| Crystal | Symmetry | System | Method | Remark | Result |
|---|---|---|---|---|---|
| oxygen-vacancy–fluorine complex near the interface of an amorphous Al2O3 film on amorphous InGaZnO4 | - | 1.4 Å into the amorphous Al2O3 from interface 2 | HSE06 | one site in one model | net magnetic moment (spin only) in charge state +1 0.00 μ_B; F–Al bond length, the shortest bond of the F atom, in charge state +1 1.794 Å; IAO charge of the F atom, charge state +1 -0.49 e |
| gaseous VF3 | - | name: vanadium trifluoride | ωB97M-V//ωB97X-D3(BJ) | - | change in cation energy upon geometry optimization from the neutral structure -0.49 eV; change in anion energy upon geometry optimization from the neutral structure -0.49 eV |
| titanium(III) nitride | Fm-3m, cubic | bound B–vacancy pair, with the vacancy on the Ti site,, B next to 3 N | r2SCAN | - | shortest B-N interatomic distance 1.50 Å; distance from B to the nearest ideal Ti lattice site (vacant) 0.94 Å |
| GaMe3 adsorbed on Si(100)-(2×1), with one Cl on each dimer atom | - | coverage 0.85 per nm², intact | r²SCAN+rVV10 | at best metastable, as a reacted form is lower in r2SCAN+rVV10 | surface deformation energy 0.00 eV; adsorbate preparation energy 0.01 eV; interaction energy between the deformed adsorbate and the deformed surface -0.38 eV; change in nonlocal dispersion energy on adsorption -0.24 eV |